DFT results

In4Ga2PAs5 (space group Pm), neutral As vacancy (site 3 of 5), 24-atom cell, from the pure elements
functional: PBEsol
defect formation energy: 2.29 eV

GeSi5 (space group C2), neutral Si vacancy (site 5 of 6), 48-atom cell, Ge-rich
functional: LDA
remark: doubtful: it includes the strain energy of another functional's geometry
defect formation energy: 3.52 eV

Pt2S2SeTe (space group P3m1), neutral Se vacancy (site 1 of 2), 36-atom cell, from the pure elements
functional: rVV10
defect formation energy: 1.71 eV

Au3PdZr2 (space group P4mm, tetragonal), neutral interstitial boron, 24-atom host supercell, chemical potentials taken from the elemental phases
functional: WC
remark: doubtful: it includes the strain energy of another functional's geometry
defect formation energy: 0.40 eV

Hf3TaS4Se4 (space group Cm), neutral Se vacancy (site 4 of 4), 24-atom cell, from the pure elements
functional: PET-OMat-S (machine-learned potential)
remark: doubtful: it includes the strain energy of another functional's geometry
defect formation energy: 3.06 eV

Pt2NiSi4 (space group R-3m), neutral Si vacancy (9-fold site), 28-atom cell, from the pure elements
functional: HSE06
remark: doubtful: it includes the strain energy of another functional's geometry
defect formation energy: 1.92 eV

CdPb3Sn2Te6 (space group Pm, monoclinic), neutral tellurium vacancy (next to 2 Cd, 2 Pb and 2 Sn), 24-atom host supercell, chemical potentials taken from the elemental phases
functional: PBEsol
defect formation energy: 1.93 eV

CaAu6Zn6 (space group P6/mmm), neutral Zn-on-Au antisite (14-fold site), 39-atom cell, from the pure elements
functional: PBEsol
defect formation energy: 0.38 eV

PdS4U2 (space group Fdd2, orthorhombic), neutral interstitial hydrogen, 28-atom host supercell, chemical potentials taken from the elemental phases
functional: PET-OMat-S+D3(BJ) (machine-learned potential)
defect formation energy: 0.35 eV

ordered Sn0.1Ge0.3Si0.6 (space group I-4m2, tetragonal), neutral germanium self-interstitial, 30-atom host supercell, chemical potentials taken from the elemental phases
functional: r²SCAN
defect formation energy: 3.91 eV

HfRh6Si4 (space group P-6m2, hexagonal), neutral rhodium-on-silicon antisite defect (9-fold site), 33-atom host supercell, chemical potentials taken from the elemental phases
functional: PBEsol
defect formation energy: 5.85 eV

HfRu2In (space group P4/mmm), neutral In-on-Hf antisite, 32-atom cell, from the pure elements
functional: MS0
remark: doubtful: it includes the strain energy of another functional's geometry
defect formation energy: 1.91 eV